Computed values

Crystal & Space group & Functional & Net magnetic moment [μB per atom] \\
\hline
HfSnSi$_4$O$_{12}$ & C2/c & DFT-r2SCAN & 0.00 \\